r2SCAN+DMFT on the frontier bands at 600 K, paramagnetic predicts that MgTi3O6 (space group Ia-3) (bands: r2scan, kelvin: 600) has a calculated electronic gap of the paramagnetic phase from dynamical mean-field theory applied to the frontier bands of 0.0 eV and a persistent local magnetic moment along one axis in the paramagnetic state (frontier-band DMFT) of 0.4 μ_B.
r2SCAN+DMFT on the frontier bands at 600 K, paramagnetic predicts that Ca4V3O7 (space group R-3) (bands: r2scan, kelvin: 600) has a calculated electronic gap of the paramagnetic phase from dynamical mean-field theory applied to the frontier bands of 3.7 eV and a persistent local magnetic moment along one axis in the paramagnetic state (frontier-band DMFT) of 3 μ_B.
r2SCAN+DMFT on the frontier bands at 600 K, paramagnetic gives perovskite SrVO3 (bands: r2scan, kelvin: 600) a calculated electronic gap of the paramagnetic phase from dynamical mean-field theory applied to the frontier bands of 0.0 eV.
r2SCAN+DMFT on the frontier bands at 600 K, paramagnetic predicts that Ruddlesden-Popper Sr3Mo2O7 (bands: r2scan, kelvin: 600) has a calculated electronic gap of the paramagnetic phase from dynamical mean-field theory applied to the frontier bands of 0.0 eV and a persistent local magnetic moment along one axis in the paramagnetic state (frontier-band DMFT) of 0.8 μ_B.